Calculated properties

crystal  symmetry  method  result  lab value
LiZnPO4  I-4  MACE-MPA-0 (machine-learned potential)  elastic modulus C44 41.88 GPa; isotropic Poisson ratio (VRH) 0.295; longitudinal wave velocity of the polycrystalline aggregate 5.659 km s⁻¹; transverse wave speed cT in a polycrystalline solid 3.050 km s⁻¹; ΘD (elastic) 437.4 K  -
ferroelectric lithium metatantalate  -  LDA  elastic modulus C44 104.4 GPa; isotropic Poisson ratio (VRH) 0.219; longitudinal wave velocity of the polycrystalline aggregate 5.908 km s⁻¹; transverse wave speed cT in a polycrystalline solid 3.544 km s⁻¹; ΘD (elastic) 538.5 K  C44 = 96 GPa, Poisson's ratio = 0.207 (trigonal, 298 K, Hill average of measured adiabatic single-crystal elastic constants), longitudinal speed of sound = 6.2 km/s (single crystal), transverse speed of sound = 3.514 km/s (trigonal, 298 K, Hill average of single-crystal elastic constants), Debye temperature = 452 K (single crystal, diffraction)
Sc₆IrO₁₂  No. 148  HSE06  elastic modulus C44 99.17 GPa; maximum local spin moment 1.464 Bohr magnetons; isotropic Poisson ratio (VRH) 0.308; longitudinal wave velocity of the polycrystalline aggregate 7.465 km s⁻¹; transverse wave speed cT in a polycrystalline solid 3.928 km s⁻¹; ΘD (elastic) 583.4 K  -
CaTi2In4  I4/mmm  PET-OMat-S (machine-learned potential)  elastic modulus C44 33.53 GPa; highest zone-center phonon frequency of the computed cell 205.6 cm-1; isotropic Poisson ratio (VRH) 0.283; longitudinal wave velocity of the polycrystalline aggregate 4.023 km s⁻¹; transverse wave speed cT in a polycrystalline solid 2.214 km s⁻¹; ΘD (elastic) 260.2 K  -
Ag3Sb  P63/mmc  MACE-MPA-0 (machine-learned potential)  elastic modulus C44 19.22 GPa; isotropic Poisson ratio (VRH) 0.388; longitudinal wave velocity of the polycrystalline aggregate 3.228 km s⁻¹; transverse wave speed cT in a polycrystalline solid 1.379 km s⁻¹; ΘD (elastic) 170.7 K  -
Cs2AlHF4  P4/mmm  r²SCAN  elastic modulus C44 19.46 GPa; enthalpy of mixing ΔH_mix from the P4/mmm end members Cs₂AlF₅ and Cs₂AlH₅ 26.78 meV per atom; isotropic Poisson ratio (VRH) 0.251; longitudinal wave velocity of the polycrystalline aggregate 3.598 km s⁻¹; transverse wave speed cT in a polycrystalline solid 2.074 km s⁻¹; ΘD (elastic) 249.9 K  -
CaMgPt₂Al₂  No. 164  MACE-MPA-0 (machine-learned potential)  elastic modulus C44 28.87 GPa; isotropic Poisson ratio (VRH) 0.283; longitudinal wave velocity of the polycrystalline aggregate 3.901 km s⁻¹; transverse wave speed cT in a polycrystalline solid 2.146 km s⁻¹; ΘD (elastic) 265.0 K  -
Cr8Co  I4/mmm  MACE-MPA-0 (machine-learned potential)  elastic modulus C44 99.82 GPa; highest zone-center phonon frequency of the computed cell 276.6 cm-1; isotropic Poisson ratio (VRH) 0.246; longitudinal wave velocity of the polycrystalline aggregate 6.537 km s⁻¹; transverse wave speed cT in a polycrystalline solid 3.796 km s⁻¹; ΘD (elastic) 553.2 K  -
Sn₄CdHg₃S₈  No. 164  PET-OMat-S (machine-learned potential)  elastic modulus C44 1.40 GPa; highest zone-center phonon frequency of the computed cell 338.4 cm-1; isotropic Poisson ratio (VRH) 0.271  -
CaMgAu₄In₂  No. 166  PET-OMat-S (machine-learned potential)  elastic modulus C44 14.88 GPa; isotropic Poisson ratio (VRH) 0.377; longitudinal wave velocity of the polycrystalline aggregate 2.771 km s⁻¹; transverse wave speed cT in a polycrystalline solid 1.231 km s⁻¹; ΘD (elastic) 150.4 K  -
Nb₂Ir₂GaSb  No. 122  PBE0  elastic modulus C44 96.30 GPa; highest zone-center phonon frequency of the computed cell 265.6 cm-1; isotropic Poisson ratio (VRH) 0.312; longitudinal wave velocity of the polycrystalline aggregate 5.301 km s⁻¹; transverse wave speed cT in a polycrystalline solid 2.772 km s⁻¹; ΘD (elastic) 347.7 K  -
Hf₄C₂AsSe  No. 187  PET-OMAD-S (machine-learned potential)  elastic modulus C44 146.3 GPa; isotropic Poisson ratio (VRH) 0.227; longitudinal wave velocity of the polycrystalline aggregate 5.127 km s⁻¹; transverse wave speed cT in a polycrystalline solid 3.045 km s⁻¹; ΘD (elastic) 403.1 K  -
Hf₂Ir  No. 139  MACE-MPA-0 (machine-learned potential)  elastic modulus C44 75.83 GPa; isotropic Poisson ratio (VRH) 0.344; longitudinal wave velocity of the polycrystalline aggregate 4.114 km s⁻¹; transverse wave speed cT in a polycrystalline solid 2.005 km s⁻¹; ΘD (elastic) 251.9 K  -
Ru3RhAl4  P4/mmm  MACE-MPA-0 (machine-learned potential)  elastic modulus C44 118.8 GPa; isotropic Poisson ratio (VRH) 0.237; longitudinal wave velocity of the polycrystalline aggregate 6.788 km s⁻¹; transverse wave speed cT in a polycrystalline solid 3.986 km s⁻¹; ΘD (elastic) 551.4 K  -
Ti₇C₂N₅  No. 166  PET-OMat-S (machine-learned potential)  elastic modulus C44 175.7 GPa; isotropic Poisson ratio (VRH) 0.233  -
BaThSb2  R-3m  MACE-MPA-0 (machine-learned potential)  elastic modulus C44 37.20 GPa; isotropic Poisson ratio (VRH) 0.250; longitudinal wave velocity of the polycrystalline aggregate 3.512 km s⁻¹; transverse wave speed cT in a polycrystalline solid 2.027 km s⁻¹; ΘD (elastic) 199.2 K  -